First-principles data

BeAgAuGeO4 (I-4, tetragonal) by SevenNet-0 (machine-learned potential) (remark: doubtful: the cell and its end members may not have kept one structure) → formation energy referenced to the I-4 phases of BeAg2GeO4 and BeAu2GeO4 -4.35 meV/atom